Simulation summary

FeSi-type RhSn (-1% [110] uniaxial strain) was studied in DFT (r2SCAN), where its E_strain equals 0.950 meV per atom and its stress along the uniaxial loading direction (positive for tension) equals -1.708 GPa.
Y2Ni8GaAl (Cmmm) (ε_biax = +0.5% in the (010) plane) was studied in PET-OMat-S (machine-learned potential), where its E_strain equals 0.591 meV per atom and its average in-plane stress (σ_xx + σ_yy)/2 (tensile > 0) equals 1.319 GPa.
YLuCl6 (C2) (-1% [100] uniaxial strain) was studied in PBE+D3(BJ), where its E_strain equals 0.194 meV per atom and its stress along the uniaxial loading direction (positive for tension) equals -0.211 GPa.
BeZnSeTe (Pmm2) (ε_biax = +3.6% in the (100) plane) was studied in PET-MAD-S 1.6+D3(BJ) (machine-learned potential), where its E_strain equals 10.25 meV per atom and its average in-plane stress (σ_xx + σ_yy)/2 (tensile > 0) equals 1.870 GPa.
Within DFT (LDA), MgGeN2 (P3m1) (-1.5% biaxial strain in the (0001) plane) is found to have an E_strain of 5.568 meV per atom and an average in-plane stress (σ_xx + σ_yy)/2 (tensile > 0) of -5.327 GPa.
ordered Hf0.25Ti0.75O2 (Pmmm) (+1.6% [010] uniaxial strain) was studied in DFT (r2SCAN), where its E_strain equals 3.276 meV per atom and its stress along the uniaxial loading direction (positive for tension) equals 6.265 GPa.
ordered Mg0.75Zn0.25O (Cmmm) (-2.4% [010] uniaxial strain) was studied in DFT (PBEsol), where its E_strain equals 4.242 meV per atom and its stress along the uniaxial loading direction (positive for tension) equals -6.004 GPa.
Within PET-OMat-S+D3(BJ) (machine-learned potential), Yb2Ti2O7 (Fd-3m) (ε_biax = +1.5% in the (001) plane) is found to have an E_strain of 6.265 meV per atom and an average in-plane stress (σ_xx + σ_yy)/2 (tensile > 0) of 5.758 GPa.
Within GFN1-xTB (tight binding), ordered Ga1.5Al0.5O3 (Cm) (-0.8% [010] uniaxial strain) is found to have an E_strain of 0.393 meV per atom and a stress along the uniaxial loading direction (positive for tension) of -1.439 GPa.
Within MACE-MPA-0 (machine-learned potential), Mg2CdPb (Pmm2) (ε_biax = -3% in the (100) plane, all other strains zero) is found to have an E_strain of 11.51 meV per atom and an average in-plane stress (σ_xx + σ_yy)/2 (tensile > 0) of -2.691 GPa.
ScHf4N5 (I4/m) (-1% uniaxial strain along [110]) was studied in SevenNet-l3i5 (machine-learned potential), where its E_strain equals 1.166 meV per atom and its stress along the uniaxial loading direction (positive for tension) equals -3.217 GPa.
ordered Ge0.5Si2.5N4 (Pm) (uniaxially strained by +2% along [010], zero transverse strain) was studied in DFT (PBE) (remark: doubtful), where its E_strain equals 6.520 meV per atom.